First-principles data

When rhombohedral Mo2 Ru1 Ti2 (R-3m) is calculated with DFT (r2SCAN), the density is 8.46 g/cm³, the energy above competing phases is 74 meV/atom, the cohesive energy is 5.75 eV/atom and the states at Fermi level is 0.54 per eV per atom.